According to HSE06, on the structure from r2SCAN, of the electrons alone, at long wavelengths, InGd$_2$SbO$_7$ (Imma, No. 74) has an optical birefringence of 0.007 and a refractive index of 1.985.